LDA run on trigonal GaPbIO6 in P312 (remark: doubtful: it includes the strain energy of another functional's geometry) finished: E_form = -1.39 eV/atom
HSE06 run on monoclinic TiAl5 in C2/m (remark: doubtful: it includes the strain energy of another functional's geometry) finished: E_form = -0.15 eV/atom
r2SCAN run on tetragonal LaPtGe2As in I4mm finished: E_form = -0.78 eV/atom
r²SCAN+rVV10 run on monoclinic VIr2Ni2 in C2/m finished: E_form = -0.25 eV/atom
PET-OMat-S (machine-learned potential) run on monoclinic Ba2InSi3 in Cm finished: E_form = -0.28 eV/atom
r²SCAN+D3(BJ)-ATM run on Cu2Al2Te3Se in C2 finished: E_form = -0.47 eV/atom
HSE06 run on tetragonal HfAlSe in P4/nmm finished: E_form = -0.86 eV/atom
HSE06 run on tetragonal ZrVAs in I4/mmm finished: E_form = -1.07 eV/atom